First-principles data

crystal & space group & case & method & remark & result & measured \\
\hline
NiAs-type vanadium phosphide & - & - & RPBE & doubtful: a missing or small moment may come from starting with too little spin, or none & average DOS within approximately ±0.4 eV of the Fermi level 0.692 states/eV per atom & - \\
antimony trisulfide & - & freestanding sheet, under an in-plane biaxial strain of +0.8% & PBE & - & elastic strain energy 0.562 meV/atom; mean normal membrane stress (tension positive) 0.336 N/m & - \\
Hf1 Pd1 S4 & No. 10 & - & r2SCAN & doubtful: it includes the strain energy of another functional's geometry & formation enthalpy -1.0 eV atom⁻¹ & - \\
rutile iron(II) fluoride & - & -1% (001) biaxial strain & r2SCAN & - & magnetization M 0.0 μB per atom & FeF2 (amorphous): saturation moment per atom 1.3 μB (film, approximate; saturated at high field, below 21 K, magnetization) \\
titanium orthosilicate & No. 65 & -0.75% (010) biaxial strain & rigid-ion Morse (force field) & - & mean atomic volume 9 Å^3/atom & - \\
Ba1 O6 Sc2 Zr1 & No. 123 & constrained to the BaAl$_2$ZrO$_6$ lattice & r2SCAN & - & m$_e$* 0.61 mₑ & - \\
Co3 Fe2 Ni3 & No. 115 & - & PBE & - & formation enthalpy -0.1 eV atom⁻¹ & - \\
ordered MnZr$_{0.5}$Ti$_{0.5}$O$_3$ & No. 146 & +0.75% (0001) biaxial strain & LAK & doubtful: it includes the strain energy of another functional's geometry & elastic strain energy -9.397 meV/atom & - \\